{"formula": "silanol-terminated alpha-quartz SiO2 (0001) surface (9.7 geminal OH/nm²) after a HF uptake of 0.7 molecules/nm²", "case": "1.44 nm² cell", "xc": "r2SCAN+rVV10", "remark": "from a provisional projection", "mean ICOHP of the intact back bonds to O before the modification (surface Si bonded to 1 F of the added atoms) [eV]": -8.92, "mean ICOHP of the intact back bonds to O after the modification (surface Si bonded to 1 F of the added atoms) [eV]": -9.16}
{"formula": "initially bare amorphous InGaZnO4, after adsorbing 12.0 HBr per nm²", "case": "1.16 nm² cell", "xc": "r2SCAN+rVV10", "remark": "a rebuilt layer, which a real surface needn't reach; from a provisional projection; one patch of a glass that a learned potential made", "mean ICOHP of the intact back bonds to O before the modification (surface In bonded to 1 Br of the added atoms) [eV]": -4.60, "mean ICOHP of the intact back bonds to O after the modification (surface In bonded to 1 Br of the added atoms) [eV]": -4.66}
{"formula": "originally unterminated anatase TiO2(101) in which 7.8 oxygen atoms per nm² have each been exchanged for 2 chlorine", "case": "1.16 nm² cell", "xc": "r2SCAN+rVV10", "remark": "a rebuilt layer, which a real surface needn't reach; from a provisional projection", "mean ICOHP of the intact back bonds to O before the modification (surface Ti bonded to 1 Cl of the added atoms) [eV]": -4.11, "mean ICOHP of the intact back bonds to O after the modification (surface Ti bonded to 1 Cl of the added atoms) [eV]": -4.47}